| Compound | Case | Theory | Remark | Water coverage [H2O per nm²] |
|---|---|---|---|---|
| polar orthorhombic ZrO2 (Pca2_1) (001) surface | polar axis c, with water at a chemical potential of -1.5 eV from a free molecule's energy at 0 K, lowest termination found, mean of both sides, with H⁺ taken off on the polarization's positive face and H⁺ added on its negative one | r²SCAN+rVV10 | not checked against measurements | 7.5 |
| (101) surface of anatase (I41/amd) TiO2 | with water at a chemical potential of -1.0 eV from a free molecule's energy at 0 K, lowest termination found | r²SCAN+rVV10 | not checked against measurements | 2.6 |
| (100) surface of antipolar orthorhombic (Pbca) Hf0.5Zr0.5O2 | long axis a, with water at a chemical potential of -1.0 eV from a free molecule's energy at 0 K, lowest termination found | r²SCAN+rVV10 | not checked against measurements | 7.5 |